First-principles data

Crystal & Space group & Method & Result \\
\hline
ThB$_2$C$_2$ & P4/mbm & r2SCAN meta-GGA & minimum over directions of the r2SCAN phonon-limited resistivity ρ at room temperature 16.74 μΩ-cm; ratio of the largest to the smallest principal resistivity calculated with r2SCAN 1.45; r2SCAN electron-phonon resistivity at 77 K in the Ziman approximation 1.52 μΩ-cm; phonon-limited temperature coefficient of resistivity α (r2SCAN, 300 K) 0.439 % per K; Drude relaxation time at room temperature (r2SCAN) 10.2 fs; Drude plasma frequency calculated with r2SCAN 5.07 eV \\
Zr$_2$TcIr & Fm$\bar{3}$m & r2SCAN meta-GGA & minimum over directions of the r2SCAN phonon-limited resistivity ρ at room temperature 7.84 μΩ-cm; ratio of the largest to the smallest principal resistivity calculated with r2SCAN 1; r2SCAN electron-phonon resistivity at 77 K in the Ziman approximation 0.98 μΩ-cm; phonon-limited temperature coefficient of resistivity α (r2SCAN, 300 K) 0.373 % per K; Drude relaxation time at room temperature (r2SCAN) 38.7 fs; Drude plasma frequency calculated with r2SCAN 4.01 eV \\
B2 NiAl & Pm$\bar{3}$m & r2SCAN meta-GGA & minimum over directions of the r2SCAN phonon-limited resistivity ρ at room temperature 5.48 μΩ-cm; ratio of the largest to the smallest principal resistivity calculated with r2SCAN 1; r2SCAN electron-phonon resistivity at 77 K in the Ziman approximation 0.76 μΩ-cm; phonon-limited temperature coefficient of resistivity α (r2SCAN, 300 K) 0.373 % per K; Drude relaxation time at room temperature (r2SCAN) 16.8 fs; Drude plasma frequency calculated with r2SCAN 7.30 eV \\
Hf$_3$AlC$_2$ MAX phase & P6$_3$/mmc & r2SCAN meta-GGA & minimum over directions of the r2SCAN phonon-limited resistivity ρ at room temperature 15.01 μΩ-cm \\
D03 YMg$_3$ & - & r2SCAN meta-GGA & minimum over directions of the r2SCAN phonon-limited resistivity ρ at room temperature 13.65 μΩ-cm; ratio of the largest to the smallest principal resistivity calculated with r2SCAN 1; r2SCAN electron-phonon resistivity at 77 K in the Ziman approximation 2.29 μΩ-cm; phonon-limited temperature coefficient of resistivity α (r2SCAN, 300 K) 0.36 % per K; Drude relaxation time at room temperature (r2SCAN) 16.3 fs; Drude plasma frequency calculated with r2SCAN 4.69 eV \\
LiMgPtIn & F$\bar{4}$3m & r2SCAN meta-GGA & minimum over directions of the r2SCAN phonon-limited resistivity ρ at room temperature 6.04 μΩ-cm; ratio of the largest to the smallest principal resistivity calculated with r2SCAN 1; r2SCAN electron-phonon resistivity at 77 K in the Ziman approximation 1.07 μΩ-cm; phonon-limited temperature coefficient of resistivity α (r2SCAN, 300 K) 0.364 % per K; Drude relaxation time at room temperature (r2SCAN) 14.2 fs; Drude plasma frequency calculated with r2SCAN 7.55 eV \\
SrLaPt$_2$Sb$_2$ & P$\bar{6}$m2 & r2SCAN meta-GGA & minimum over directions of the r2SCAN phonon-limited resistivity ρ at room temperature 26.42 μΩ-cm; ratio of the largest to the smallest principal resistivity calculated with r2SCAN 6.6; r2SCAN electron-phonon resistivity at 77 K in the Ziman approximation 7.99 μΩ-cm; phonon-limited temperature coefficient of resistivity α (r2SCAN, 300 K) 0.342 % per K; Drude relaxation time at room temperature (r2SCAN) 10.0 fs; Drude plasma frequency calculated with r2SCAN 3.65 eV \\
KCaPd$_2$H$_4$ & P4/mmm & r2SCAN meta-GGA & minimum over directions of the r2SCAN phonon-limited resistivity ρ at room temperature 4.34 μΩ-cm; ratio of the largest to the smallest principal resistivity calculated with r2SCAN 5.75; r2SCAN electron-phonon resistivity at 77 K in the Ziman approximation 0.46 μΩ-cm; phonon-limited TCR at room temperature 0.70 % per K; Drude relaxation time at room temperature (r2SCAN) 28.3 fs; Drude plasma frequency calculated with r2SCAN 5.37 eV \\
LuMgPd2 & Fm-3m & r2SCAN meta-GGA & minimum over directions of the r2SCAN phonon-limited resistivity ρ at room temperature 8.77 μΩ-cm; ratio of the largest to the smallest principal resistivity calculated with r2SCAN 1; r2SCAN electron-phonon resistivity at 77 K in the Ziman approximation 1.90 μΩ-cm; phonon-limited temperature coefficient of resistivity α (r2SCAN, 300 K) 0.343 % per K; Drude relaxation time at room temperature (r2SCAN) 11.6 fs; Drude plasma frequency calculated with r2SCAN 6.92 eV \\
CaTh$_2$As$_3$ & Immm & r2SCAN meta-GGA & minimum over directions of the r2SCAN phonon-limited resistivity ρ at room temperature 25.70 μΩ-cm; ratio of the largest to the smallest principal resistivity calculated with r2SCAN 1.12; r2SCAN electron-phonon resistivity at 77 K in the Ziman approximation 4.65 μΩ-cm; phonon-limited temperature coefficient of resistivity α (r2SCAN, 300 K) 0.36 % per K; Drude scattering time τ at room temperature 15.1 fs; Drude plasma frequency calculated with r2SCAN 3.46 eV \\
Hf$_2$SiAsTe$_2$ & P$\bar{4}$m2 & r2SCAN meta-GGA & minimum over directions of the r2SCAN phonon-limited resistivity ρ at room temperature 11.20 μΩ-cm; ratio of the largest to the smallest principal resistivity calculated with r2SCAN 36.62; r2SCAN electron-phonon resistivity at 77 K in the Ziman approximation 2.24 μΩ-cm; phonon-limited temperature coefficient of resistivity α (r2SCAN, 300 K) 0.381 % per K; Drude relaxation time at room temperature (r2SCAN) 19.6 fs; Drude plasma frequency calculated with r2SCAN 3.89 eV \\
hexagonal PtPb & - & r2SCAN meta-GGA & minimum over directions of the r2SCAN phonon-limited resistivity ρ at room temperature 13.26 μΩ-cm; ratio of the largest to the smallest principal resistivity calculated with r2SCAN 2.1; r2SCAN electron-phonon resistivity at 77 K in the Ziman approximation 3.62 μΩ-cm; phonon-limited temperature coefficient of resistivity α (r2SCAN, 300 K) 0.34 % per K; Drude scattering time τ at room temperature 6.5 fs; Drude plasma frequency calculated with r2SCAN 6.83 eV \\
HoAl$_2$ & Fd$\bar{3}$m & r2SCAN meta-GGA & minimum over directions of the r2SCAN phonon-limited resistivity ρ at room temperature 33.39 μΩ-cm; ratio of the largest to the smallest principal resistivity calculated with r2SCAN 1; r2SCAN electron-phonon resistivity at 77 K in the Ziman approximation 4.47 μΩ-cm; phonon-limited TCR at room temperature 0.378 % per K; Drude relaxation time at room temperature (r2SCAN) 10.2 fs; Drude plasma frequency calculated with r2SCAN 3.79 eV \\
Y$_4$AsSe$_3$ & I4/mmm & r2SCAN meta-GGA & minimum over directions of the r2SCAN phonon-limited resistivity ρ at room temperature 22.91 μΩ-cm; weight resistivity due to phonon scattering (T = 300 K) 151.3 μΩ cm g/cm³ \\
ScVGeH & I4/mmm & r2SCAN meta-GGA & minimum over directions of the r2SCAN phonon-limited resistivity ρ at room temperature 17.54 μΩ-cm; ratio of the largest to the smallest principal resistivity calculated with r2SCAN 2.98; phonon-limited electrical resistivity at 77 K from the Ziman formula 2.25 μΩ-cm; phonon-limited temperature coefficient of resistivity α (r2SCAN, 300 K) 0.40 % per K; Drude relaxation time at room temperature (r2SCAN) 15.5 fs; Drude plasma frequency calculated with r2SCAN 3.75 eV \\
MgAg2In & Fm-3m & r2SCAN meta-GGA & minimum over directions of the r2SCAN phonon-limited resistivity ρ at room temperature 6.08 μΩ-cm \\
L12 TiIr$_3$ & - & r2SCAN meta-GGA & minimum over directions of the r2SCAN phonon-limited resistivity ρ at room temperature 13.21 μΩ-cm \\
Lu$_2$Ru & I4/mmm & r2SCAN meta-GGA & minimum over directions of the r2SCAN phonon-limited resistivity ρ at room temperature 7.63 μΩ-cm; ratio of the largest to the smallest principal resistivity calculated with r2SCAN 3.4; r2SCAN electron-phonon resistivity at 77 K in the Ziman approximation 2.90 μΩ-cm; phonon-limited temperature coefficient of resistivity α (r2SCAN, 300 K) 0.346 % per K; Drude relaxation time at room temperature (r2SCAN) 26.7 fs; Drude plasma frequency calculated with r2SCAN 3.57 eV \\
ThSi & Fm$\bar{3}$m & r2SCAN meta-GGA & minimum over directions of the r2SCAN phonon-limited resistivity ρ at room temperature 31.18 μΩ-cm; ratio of the largest to the smallest principal resistivity calculated with r2SCAN 1; r2SCAN electron-phonon resistivity at 77 K in the Ziman approximation 3.86 μΩ-cm; phonon-limited temperature coefficient of resistivity α (r2SCAN, 300 K) 0.38 % per K; Drude relaxation time at room temperature (r2SCAN) 53.8 fs; Drude plasma frequency calculated with r2SCAN 1.71 eV \\
L12 LaSn$_3$ & Pm$\bar{3}$m & r2SCAN meta-GGA & minimum over directions of the r2SCAN phonon-limited resistivity ρ at room temperature 26.55 μΩ-cm; ratio of the largest to the smallest principal resistivity calculated with r2SCAN 1; r2SCAN electron-phonon resistivity at 77 K in the Ziman approximation 6.01 μΩ-cm; phonon-limited temperature coefficient of resistivity α (r2SCAN, 300 K) 0.34 % per K; Drude relaxation time at room temperature (r2SCAN) 3.5 fs; Drude plasma frequency calculated with r2SCAN 7.21 eV \\
PtAl$_5$ & I4/mcm & r2SCAN meta-GGA & minimum over directions of the r2SCAN phonon-limited resistivity ρ at room temperature 9.52 μΩ-cm; ratio of the largest to the smallest principal resistivity calculated with r2SCAN 3.81; phonon-limited electrical resistivity at 77 K from the Ziman formula 2.20 μΩ-cm; phonon-limited temperature coefficient of resistivity α (r2SCAN, 300 K) 0.39 % per K; Drude relaxation time at room temperature (r2SCAN) 15.9 fs; Drude plasma frequency calculated with r2SCAN 4.05 eV \\
Ti$_2$ZnC & P6$_3$/mmc & r2SCAN meta-GGA & minimum over directions of the r2SCAN phonon-limited resistivity ρ at room temperature 20.99 μΩ-cm \\
Ni$_2$Ga$_3$ & P$\bar{3}$m1 & r2SCAN meta-GGA & minimum over directions of the r2SCAN phonon-limited resistivity ρ at room temperature 6.28 μΩ-cm; ratio of the largest to the smallest principal resistivity calculated with r2SCAN 1.47; r2SCAN electron-phonon resistivity at 77 K in the Ziman approximation 0.96 μΩ-cm; phonon-limited temperature coefficient of resistivity α (r2SCAN, 300 K) 0.369 % per K; Drude relaxation time at room temperature (r2SCAN) 22.8 fs; Drude plasma frequency calculated with r2SCAN 5.53 eV \\
Li4BaCaPt4 & P4/mmm & r2SCAN meta-GGA & minimum over directions of the r2SCAN phonon-limited resistivity ρ at room temperature 6.40 μΩ-cm; ratio of the largest to the smallest principal resistivity calculated with r2SCAN 3.27; r2SCAN electron-phonon resistivity at 77 K in the Ziman approximation 2.24 μΩ-cm; phonon-limited temperature coefficient of resistivity α (r2SCAN, 300 K) 0.362 % per K; Drude relaxation time at room temperature (r2SCAN) 20.1 fs; Drude plasma frequency calculated with r2SCAN 4.52 eV \\